Calculated properties

crystal  space group  functional  elastic shear modulus [GPa]  Young's modulus (Y) [GPa]
monoclinic CuTh<sub>2</sub>Nb<sub>3</sub>O<sub>12</sub>  C2/c  DFT (r2SCAN)  48  126
trigonal BiGeBO<sub>5</sub>  P3<sub>1</sub>  DFT (r2SCAN)  58  152
tetragonal BaCa<sub>2</sub>Zn<sub>3</sub>Te<sub>2</sub>O<sub>12</sub>  I4<sub>1</sub>/acd  DFT (r2SCAN)  56  144
NbVO5  P21/m  r2SCAN+rVV10  43  105
cubic NbNi<sub>6</sub>Be  Pm-3m  DFT (r2SCAN)  100  259
rhombohedral In<sub>2</sub>SeS<sub>2</sub>  R3m  r2SCAN+rVV10  17  45
tetragonal CdAlBS<sub>4</sub>  I-4  r2SCAN+rVV10  33  83
monoclinic germanium monosulfide (GeS)  P2<sub>1</sub>/m  r2SCAN+rVV10  28  66
tetragonal Co<sub>9</sub>Ga<sub>8</sub>Sn<sub>2</sub>  P4/mmm  DFT (r2SCAN)  81  207
Ta4Fe3  P6/mmm  DFT (r2SCAN)  106  270
MnWSb7(BF4)7F36  Cmm2  r2SCAN+rVV10  9  23
orthorhombic BaBiInS<sub>4</sub>  Pnma  r2SCAN+rVV10  27  72
CsSc9In8Hf3Se24  R-3m  r2SCAN+rVV10  17  42
NaTlF4  P63mc  r2SCAN+rVV10  24  64
monoclinic Al<sub>38</sub>VN<sub>39</sub>  Cm  DFT (r2SCAN)  129  320
Ti7In2B12  P-6m2  DFT (r2SCAN)  136  333